Computed values

- O vacancy with added N near the amorphous Al2O3/amorphous InGa3Zn2O8 interface, 0.4 Å into the amorphous Al2O3 from interface 2: HISS (remark: one site in one model; includes a wider rearrangement of the stack; a lower structure may be missing; not checked against measurements) binding energy with respect to atomic N (positive = exothermic binding), q = +2 → +2 2.96 eV, energy required to remove the N atom to a free atom, with the Fermi level at the CBM of amorphous InGa3Zn2O8 5.22 eV
- O vacancy with added N near the amorphous HfO2/amorphous InGa3Zn2O8 interface, 2.5 Å into the amorphous InGa3Zn2O8 from interface 1: HISS (remark: one site in one model; includes a wider rearrangement of the stack; a lower structure may be missing; not checked against measurements) binding energy with respect to atomic N (positive = exothermic binding), q = +2 → +2 2.56 eV
- an O vacancy with added N near the interface of amorphous HfO2 on amorphous InGaZn4O7, 0.2 Å into the amorphous HfO2 from interface 1: r²SCAN (remark: one site in one model; the defect moves or rebonds away from this site; a lower structure may be missing; not checked against measurements) energy required to remove the N atom to a free atom, with the Fermi level at the CBM of amorphous InGaZn4O7 1.30 eV
- O vacancy with added N near the amorphous Al2O3/amorphous In3GaZn2O8 interface, 0.6 Å into the amorphous In3GaZn2O8 from interface 2: HSE06 (remark: one site in one model; not checked against measurements) binding energy with respect to atomic N (positive = exothermic binding), q = +1 → +1 4.46 eV, binding energy with respect to atomic N (positive = exothermic binding), q = 0 → 0 5.09 eV